KAgLa2Cd2F12 (space group P-6)
functional: GGA-PBEsol
alloy formation enthalpy from the P-6 parent compounds KLaCdF₆ and AgLaCdF₆: 0.758 meV per atom